Computed values

HSE predicts that the Li_Al-H_i associate in wurtzite AlN [#186] (charge +1, spin 1, about Cs symmetry, nucleus: Al with 4 N at 1.87 to 1.90 Å, 1.9 Å from the atom with the most spin, mean of 4 alike) (remark: the ground state is unsure; the isotropic part lacks core polarization) has an a_iso(²⁷Al) of -13.9 MHz and a ²⁷Al dipolar hyperfine coupling b (A_∥ = a_iso + 2b) of 0.54 MHz.